First-principles data

a P vacancy near the interface of Al2O3 on In-terminated InP(001), 8.0 Å into the InP from interface 1, the upper cation-terminated (001) face of InP against Al2O3, at a site bonded to 4 In | DFT-r2SCAN (remark: one site in one model; shallow levels aren't counted) | stable charge state q at EF = EV (InP) 1 e | stable charge state at the CBM of InP -1 e